Calculated properties

compound & system & functional & remark & log10(rate on TiN(100) / rate on SiO$_{2}$) at 250 °C & log10(rate on TiN(100) / rate on SiO$_{2}$) at 350 °C \\
\hline
bare (100) face of TiN vs. amorphous SiO$_{2}$ with 4.1 OH per nm² & initial uptake of (2,4-dimethylpentadienyl)(ethylcyclopentadienyl)ruthenium after the inhibitor ethanol (100 Pa; a layer with a one-molecule gap in each cell wherever it stays), precursor gas at 10 Pa & transition-state theory on rev-vdW-DF2//r²SCAN+rVV10 (no better than guessing on published processes) & this method missed its lab check on sticking probabilities; first steps on ideal surfaces, not a film's selectivity; one patch of a glass that a learned potential made; the slab has a lower form; this approach missed its lab check on selectivity; uptake on SiO2 is rough; uptake on TiN(100) is rough & -35.9 & -31.2 \\